| formula | symmetry | case | functional | remark | result |
|---|---|---|---|---|---|
| ordered PtSi0.25Ge0.75 | I4mm | - | LDA | - | electronic density of states near the Fermi level (within about 0.2 eV) 0.169 states/eV per atom |
| NiO | P63mc | on the lattice of ZnO | PBE | - | electronic density of states near the Fermi level (within about 0.2 eV) 1.840 states/eV per atom; mean Fermi velocity ⟨v_F⟩ 1.741 10⁵ m/s |
| W2Ru3 | I4/mmm | - | LDA | - | electronic density of states near the Fermi level (within about 0.2 eV) 0.902 states/eV per atom |
| Ca3SrS | Pm-3m | - | PBE | doubtful | electronic density of states near the Fermi level (within about 0.2 eV) 0.617 states/eV per atom |
| Ti2CN | R-3m | - | PBE | - | electronic density of states near the Fermi level (within about 0.2 eV) 0.339 states/eV per atom; mean Fermi velocity ⟨v_F⟩ 5.894 10⁵ m/s |
| cuprous fluoride | I4/mmm | - | LAK | - | electronic density of states near the Fermi level (within about 0.2 eV) 0.426 states/eV per atom; mean Fermi velocity ⟨v_F⟩ 1.966 10⁵ m/s; spin polarization around the Fermi energy -66.13 %; largest on-site spin moment 0.066 μ_B |
| In2CTe | R3m | biaxial ε_∥ = +1.5%, (0001) plane | PBEsol | - | electronic density of states near the Fermi level (within about 0.2 eV) 0.018 states/eV per atom; elastic strain energy 4.336 meV/atom; average in-plane stress (σ_xx + σ_yy)/2 (tensile > 0) 1.908 GPa |
| Fe2ZrSi2 | I4/mmm | - | PBEsol | - | electronic density of states near the Fermi level (within about 0.2 eV) 0.759 states/eV per atom |
| Ag5NiSn2 | Pmm2 | ε_[001] = +0.8%, uniaxial | PW91 | - | electronic density of states near the Fermi level (within about 0.2 eV) 0.330 states/eV per atom |
| Hf2Nb | P-3m1 | at 4 GPa | PW91 | - | electronic density of states near the Fermi level (within about 0.2 eV) 0.933 states/eV per atom |
| Si2C3 | Imma | - | PBEsol | doubtful: the k-mesh, or the interpolation on it, may be too coarse | electronic density of states near the Fermi level (within about 0.2 eV) 0.245 states/eV per atom |
| niccolite (nickel arsenide) | - | - | WC | - | electronic density of states near the Fermi level (within about 0.2 eV) 0.555 states/eV per atom; mean Fermi velocity ⟨v_F⟩ 5.926 10⁵ m/s |